Compound & Space group & Functional & Result \\
\hline
Cu1 Ta1 & Pm-3m & MS2 & DOS within ~0.2 eV of E$_{F}$ 0.424 states/eV per atom \\
Al2 S1 Se2 & Immm & SCAN & electron effective mass m* 1.06 m0 \\